DFT results

With GGA-PBEsol, we obtain for the ruthenium palladium nickel germanide RuPd2NiGe2 (No. 115) (+1% uniaxial strain along [001]) a density of states within about 0.2 eV of the Fermi level of 0.788 states/eV per atom, an energy relative to the unstrained cell of 0.722 meV/atom and a uniaxial stress, positive in tension of 1.606 GPa. With GGA-PBEsol, we obtain for the indium aluminum phosphide In2AlP3 (No. 164) (-1% biaxial strain in the (0001) plane) a resistivity from phonons at 300 K (in the basal plane) of 39.24 μΩ cm, a resistivity from phonons at 300 K (along c) of 39.80 μΩ cm, an electron-phonon coupling constant λ of 0.929 and an electrons' mean free path at 300 K of 3.259 nm. Calculations on Hf4N4SO (No. 65) with HSE06+BSE yield a refractive index at 589 nm with excitons of 2.599. With r²SCAN-L, we obtain for CuAl2 (Immm) a density of states within about 0.2 eV of the Fermi level of 0.347 states/eV per atom and a mean Fermi velocity of 10.41 10⁵ m/s.